We ran r²SCAN on cubic MnAu2Ga (Fm-3m) (remark: without LO-TO splitting) and found that its highest zone-center phonon is 164 cm-1. We ran HISS on cubic TiCu2Al (Fm-3m) (uniaxial strain ∥ [110]: +3%, transverse dimensions constant) and found that its calculated band gap is 0.0 eV. We ran HSE06 on Zn4SSe2Te (I-42m) (-2% uniaxial strain along [001]) and found that its volume is 23 Å³/atom. We ran r2SCAN-L on orthorhombic KScTi2O6 (Imm2) and found that its calculated smallest direct gap is 2.472 eV.